Calculated properties

Task: estimate the r2SCAN result for LuZn2Al2 (space group I4/mmm).
Answer: volume 18 Å³/atom

Task: estimate the r²SCAN+rVV10 result for lithium metaborate (LiBO2) (space group C2, No. 5).
Answer: density 2.62 g/cm³ and cohesive energy 5.94 eV/atom
In the lab, LiBO2 (P21/c) shows a density of 2.18 g/cm³.